Simulation summary

monoclinic Cs₂Fr₃HBr₄ (C2/m) / DFT-r2SCAN (remark: doubtful: the cell and its end members may not have kept one structure) / formation energy referenced to the I4/m phases of Fr₅HBr₄ and Cs₅HBr₄ 0.874 meV per atom
Fr2Cs3HBr4 (Cm) / AM05 (remark: doubtful: it includes the strain energy of another functional's geometry) / formation energy referenced to the I4/m phases of Fr₅HBr₄ and Cs₅HBr₄ 0.626 meV per atom